Formula, Symmetry, Case, Functional, Remark, Result
cobalt at the coincidence interface of iridium (111) with silicon-terminated 3C-SiC(111), -, "A = 0.77 nm² per solute, coincidence lattice of 4:3 surface meshes, azimuthal rotation 30°, SiC strained by 1.9% and 1.9%", PBEsol, "not checked against measurements; an idealized interface, with no sites tried inside the SiC", "minimum segregation energy over all sites, relative to a substitutional site in bulk Ir (negative if bound) -0.13 eV"
aqueous cleavage of the Al-F bond of AlF2(H2O)3-F by F⁻, -, "explicit solvation by 3 further H2O, 1 mol dm⁻³ etchant, mechanism in which the metal first coordinates the new ligand", ωB97M-V/SMD//B3LYP-D4, this method missed its lab check, "Gibbs free energy of association of the separated reactants into the reactant complex at 25 °C -4.8 kJ/mol; Gibbs free energy change at 25 °C from the separated reactants to transition state 1 (Al-F bond-forming step) 24.0 kJ/mol; Gibbs free energy of the intermediate (bond intact, new non-water ligand on the metal) relative to the separated reactants at 25 °C -22.4 kJ/mol; ΔG of TS2 vs. separated reactants (Al–F cleavage, 25 °C) 23.3 kJ/mol; ΔG of the product complex vs. separated reactants (25 °C) -3.6 kJ/mol"
the reaction Br2* → 2 Br* on Si-terminated tetragonal WSi2(112), -, -, r²SCAN+rVV10//rev-vdW-DF2, "the same calculation in rev-vdW-DF2 missed its lab check; no saddle, as the path falls straight to the products; a reactant or product has no intact minimum", "barrier along the proposed path, relative to the gas-phase reactant -2.76 eV"
the reaction CCHCC* → CHC* + C2* on Co(0001), -, -, harmonic transition-state theory on RPBE//rev-vdW-DF2, -, "base-10 logarithm of the forward reaction rate constant in s⁻¹ at 200 °C 0.4; base-10 logarithm of the forward reaction rate constant in s⁻¹ at 300 °C 2.7; base-10 logarithm of the forward reaction rate constant in s⁻¹ at 400 °C 4.3; log10 of the reverse rate coefficient in s⁻¹ per surface site at 300 °C, for unit coverages of the reacting species 4.4"
bare W(110), -, "tricarbonyl(trimethylenemethane)ruthenium adsorbed on a full inhibitor layer of 3-hexyne (bound by hexyne → C6H9* + ½ H2; 3.4 per nm²), 1.48 nm² cell", optB88-vdW//r²SCAN+rVV10, not checked against measurements, "energy of molecular adsorption, with negative values meaning bound -0.60 eV"
gas-phase reaction MoO2Br2 + Si(NH2)(OSiH3)3 → MoO2(NHSi(OSiH3)3)Br + HBr, -, second reactant: a molecular model of an amino group on oxide; surface modeled: silicon oxynitride, ωB97X-D3(BJ), -, molar reaction entropy ΔrS at T = 298 K and p = 1 bar -54.7 J/(mol K); zero-point energy correction to the reaction enthalpy -10.0 kJ/mol
Ta(NMe2)5 adsorbed on amorphous SiO2 with 4.1 Si-CH3 per nm², -, "coverage 0.69 per nm², intact", r²SCAN+rVV10, "one small patch, and a learned potential made the glass", adsorbate net charge from Bader analysis 0.02 e; VL shift upon adsorption 0.01 eV
"cleavage of bromine from surface-bound NbBr5, with NbBr4 and Br both staying adsorbed, on NbSi2(10-12) terminated by silicon", -, -, harmonic transition-state theory on rev-vdW-DF2, this method missed its lab check on barriers; it probably has a faster way to split, "base-10 logarithm of the forward reaction rate constant in s⁻¹ at 200 °C 11.3; base-10 logarithm of the forward reaction rate constant in s⁻¹ at 300 °C 11.5; base-10 logarithm of the forward reaction rate constant in s⁻¹ at 400 °C 11.7; log10 of the reverse rate coefficient in s⁻¹ per surface site at 300 °C, for unit coverages of the reacting species 2.5; log₁₀ of the surface reaction probability per collision from the gas phase at 300 °C 0.0"
amorphous In-Ga-O with In:Ga = 2:1, -, metal with the most spin at an O vacancy (charge +1), r2SCAN, not checked against measurements; a learned potential made the glass; this method's Ga and In couplings were 30 to 70% too small in two measured radicals; the isotropic part lacks core polarization; such forms are almost never the stable ones; most sites may ionize in a larger cell; some sites aren't minima in HSE06, isotropic ¹¹⁵In hyperfine coupling (mean over 9 sites where that is In) 2465 MHz; A_iso(¹¹⁵In) (min. of 9 sites where that metal is In) 1479 MHz; maximum ¹¹⁵In a_iso across the 9 sites where that metal is indium 4152 MHz; scatter (1σ) of the isotropic ¹¹⁵In hyperfine coupling (over 9 sites where that is In) 938 MHz
gold, Fm-3m, "migration of a substitutional Cu impurity atom into a neighboring V_Au, d = 2.92 Å, Δ(x, y, z) = (0, 0.5, 0.5) in fractional coordinates", RPBE, not checked against measurements, activation barrier for the jump 0.41 eV
the gas-phase reaction SiCl3OCH3 → SiCl3O + CH3, -, -, a collision-limit estimate on ωB97M(2)//PBE0-D3(BJ) with Lindemann falloff, not checked against measurements, log10 of the upper limit to the rate constant in s⁻¹ at 300 °C in 100 Pa of N2 -19.4
gas-phase reaction [Y(NH2)3]2 → 2 Y(NH2)3, -, -, r²SCAN-D4//PBE0-D3(BJ), not checked against measurements, 298 K dissociation enthalpy 261.8 kJ/mol
reaction SiF* + H* → HF* + Si* on Si-terminated C49-TiSi2(021) (axes a < c < b), -, -, rev-vdW-DF2, this method missed its lab check, energy barrier measured from the isolated adsorbed reactants 2.22 eV
gaseous MoOCl, -, name: chlorooxomolybdenum, ωB97M-V without VV10//ωB97X-D3(BJ), not checked against measurements, mean static electronic polarizability volume α′ 9.24 Å^3
the gas-phase dissociative electron attachment e⁻ + Ir(NH2) → Ir⁻ + NH2, -, -, r²SCAN-D4//ωB97X-D3(BJ), not checked against measurements, 0 K thermochemical threshold energy 1.61 eV
single Nb atom on freestanding pristine monolayer 1H-WSe2, -, at the site of strongest binding, r²SCAN+rVV10, a lower state that displaces an atom of the sheet isn't counted, distance from the sheet's mid-plane 0.00 Å; net Bader charge of Nb 1.27 e; Hirshfeld spin moment of Nb 0.18 μ_B; net spin magnetization 1 μ_B; nearest-neighbor Nb–Se distance 2.52 Å; nearest-neighbor Nb–W distance 2.55 Å
reaction of adsorbed Al(CH3)3Cl with adsorbed Rh(PF3)2 to form adsorbed Rh(CH3)(PF3)2 and Al(CH3)2Cl on Rh(211), -, -, harmonic transition-state theory on rev-vdW-DF2, "this method missed its lab check on barriers; a pose with a barely broken bond is lower; only an estimate, as no saddle converged", "log10 k_fwd (s⁻¹ per site, unit coverages) at 200 °C 2.6; log10 k_fwd (s⁻¹ per site, unit coverages) at 300 °C 4.2; log10 k_fwd (s⁻¹ per site, unit coverages) at 400 °C 5.3"
gas-phase reaction Ge(hfac)2 + H2O → Ge(OH)(hfac) + Hhfac, -, hfac: hexafluoroacetylacetonato, r²SCAN-D4//PBE0-D3(BJ), not checked against measurements, ΔH_rxn at 298 K 20.2 kJ/mol
amorphous In-Ga-Zn oxide (In:Ga:Zn = 2:1:3), -, "O atom (neighbours Ga at 1.89 Å (which has 5 O), Zn at 1.96 Å (4 O), Zn at 2.02 Å (4 O)), defect-free, quenched sample 1", LAK ΔSCF on r²SCAN geometries, not checked against measurements; a learned potential made the glass, ΔBE(O 1s) relative to the O mean in the defect-free film 0.17 eV
polar o-HfO2 with 6.25% of the cations replaced by Ce, -, "(111) epitaxial film, biaxial strain of -1%, alloy modelled by one Hf30Ce2O64 SQS, spatially uniform switching by oxygen transit through the metal planes, via Pbcm", LDA, the same calculation in r2SCAN+rVV10 missed its lab check; real films switch at far lower fields, "intrinsic switching field from the maximum slope of the energy path, forward 20.3 MV/cm; Ec,int from the path's maximum slope, backward direction 19.5 MV/cm"
bare monoclinic HfO2(-111), -, "one impact of a neutral 25 eV He atom, incident along the normal, aimed at a point 0.1 Å from the highest Hf atom, on a line that passes 1.69 Å from O at the top and 0.10 Å from Hf 0.9 Å below the top, slab at 0 K, depths below the host's highest atom, negative above it", r²SCAN molecular dynamics, "one trajectory, not a mean", projectile's kinetic energy 0.4 fs into the simulation 25.00 eV; projectile's kinetic energy 2.2 fs into the simulation 24.97 eV; projectile's kinetic energy 4.1 fs into the simulation 24.79 eV; projectile's kinetic energy 6 fs into the simulation 23.36 eV; projectile's kinetic energy 8.9 fs into the simulation 0.15 eV; projectile's kinetic energy 11.4 fs into the simulation 20.81 eV
bare ruthenium(0001), -, "H2 adsorbed on a full inhibitor layer of methanesulfonic acid (bound by MeSO3H → CH3SO3* + ½ H2; 5.7 per nm²), surface cell area 1.57 nm², p = 10 Pa", transition-state theory on optB88-vdW//r²SCAN+rVV10, r2SCAN+rVV10 missed its lab check on layers' densities and losses; the reference surface relaxed to a lower form, "log10 of the equilibrium fractional coverage by the intact molecule at 250 °C, ignoring reactions -5.2"
gas-phase reaction C2H5I⁻ (weakly bound complex) → C2H5 + I⁻, -, parent molecule: iodoethane, ωB97M-V//ωB97X-D3(BJ), not checked against measurements, ΔE_diss(0 K) 0.16 eV
short-circuited Ru(0001)/Pca2_1-Hf0.5Zr0.5O2(111)/Ru(0001) heterostructure, -, "6 cation planes thick, ordered alloy, hcp Ru strained to fit the film, abrupt single-domain model, polarization counted from cubic fluorite, with Al in place of all the outermost cations and 1/2 O removed for each outermost cation at its top interface", PBEsol on r²SCAN+rVV10 geometries, not checked against measurements, shift in the average of the top and bottom electron barriers on switching the polarization from down to up -0.13 eV; energy of the up-polarized state relative to the down-polarized state -0.18 J/m^2